Crystal  Symmetry  System  Functional  Remark  Result
the gas-phase oxidative addition Ru(dmbd)(CO)2 + CH4 → RuH(dmbd)(CH3)(CO)2  -  dmbd: 2,3-dimethylbutadiene  ωB97X-D3(BJ)  a species has a lower, rearranged form; the path may end in a higher isomer of the product  Hirshfeld charge on the Ru in the product 0.32 e
non-crystalline SiO₂ with 4.1 surface OH groups per square nanometer  -  trimethylgallium adsorbed, at a gas pressure of 10 Pa, in a 1.45 nm² simulation cell  transition-state theory on ωB97M-V//r2SCAN+rVV10  not checked against measurements; one patch of a glass that a learned potential made; the slab has a lower form  log10 of the equilibrium fractional coverage by the intact molecule, ignoring reactions (250 °C) -7.0
3C-SiC  F-43m  Se on the C site (Se_C), in the q = +2 charge state  r2SCAN  -  distance from Se to Si (the 4 nearest Si) 2.24 Å; stretching force constant between Se and Si (the 4 nearest Si) 10.7 eV/Å²
non-crystalline HfO₂ with 6.7 surface OH groups per square nanometer  -  reaction [C4H9S]* + Hf(MeCp)2Me(OMe) → Me* + [C4H9S]Hf(MeCp)2(OMe) (Hf(MeCp)2Me(OMe) = methoxo(methyl)bis(methylcyclopentadienyl)hafnium) at a full inhibitor layer of butanethiol (bound by BuSH + OH* → C4H9S* + H2O; 3.3 per nm²), less one molecule per cell,, slab cell with a surface area of 1.19 nm²  r2SCAN+rVV10  one patch of a glass that a learned potential made  reacting Hf-S distance at the transition state (shorter of two) 2.90 Å; reacting Hf-S distance at the transition state (longer of two) 3.06 Å; reacting C-Hf distance at the transition state (shorter of two) 2.52 Å; reacting C-Hf distance at the transition state (longer of two) 2.59 Å
zinc blende GaN with Mg on 16.7% of the cation sites and Ti on 16.7% of the cation sites  -  stress-free, one quasi-random Ga32Mg8Ti8N48 cell  r2SCAN+rVV10  -  volume per cation site 23.37 Å³
gaseous AlMe(SiH3)  -  name: methyl(silyl)aluminium  CCSD(T)//ωB97X-D3(BJ)  not checked against measurements  vertical ionization energy 7.04 eV; adiabatic ionization energy 6.21 eV; vertical electron affinity 0.96 eV; adiabatic electron affinity 1.42 eV; anion vertical detachment energy 1.76 eV
wurtzite GaN  P6₃mc  Se on the N site (Se_N), q = +1, defect density 1×10²⁰ cm⁻³, without phonon-carrier scattering  PBEsol (partly with r2SCAN force constants) + T-matrix and Boltzmann transport  the same calculation in r2SCAN missed its lab check on dopants that give free carriers; the defect's scattering is probably a little low  mean phonon-defect scattering rate (1 THz) 0.086 ns⁻¹; mean phonon-defect scattering rate (1.5 THz) 0.59 ns⁻¹; mean phonon-defect scattering rate (2 THz) 3.1 ns⁻¹; mean phonon-defect scattering rate (3 THz) 130 ns⁻¹; mean phonon-defect scattering rate (4 THz) 63 ns⁻¹; mean phonon-defect scattering rate (6 THz) 53 ns⁻¹
gaseous IrI2  -  name: iridium diiodide  ωB97M-V//ωB97X-D3(BJ)  not checked against measurements; a ground state's spin is unsure  adiabatic ionization energy 9.14 eV
wurtzite ZnO(0001), hydroxylated (5.6 bridging OH nm⁻²), after HCl uptake of 0.9 nm⁻²  -  reaction HCl(g) → HCl(surface, split or whole), A = 1.08 nm² per surface cell  rev-vdW-DF2//r2SCAN+rVV10  not checked against measurements; a rebuilt layer, which a real surface needn't reach; the polar slab has an unscreened field  mean reaction energy (from zero up to this coverage) -2.25 eV
gas-phase dissociative electron attachment e⁻ + 1-C4H8 → CH2CHCH2CH2 + H⁻  -  parent molecule: 1-butene  CCSD(T)//ωB97X-D3(BJ)  not checked against measurements  thermochemical threshold energy at 0 K 3.57 eV
SiMe3(NMe2) adsorbed on Si(111), with one CH3 on each top Si atom  -  molecular adsorbate, areal density 0.87 nm⁻²  rev-vdW-DF2//r2SCAN+rVV10  not checked against measurements  adsorption energy (negative if bound) -0.40 eV
Zn/Ti co-substituted wurtzite GaN with cation-site fractions of 8.33% Zn and 8.33% Ti  -  (0001) growth plane, +2% biaxial strain, disorder represented by a single quasi-random Ga₄₀Zn₄Ti₄N₄₈ supercell  PBEsol  not checked against measurements  longitudinal sound speed along c at open circuit 7.36 km/s